First-principles data

Crystal, Space group, System, Functional, Distance between the carbon and nitrogen atoms in the most energetically favorable arrangement found [Å]
Mo, Im-3m, "C-N pair (interstitial C and interstitial N), 108-site supercell", r²SCAN, 3.66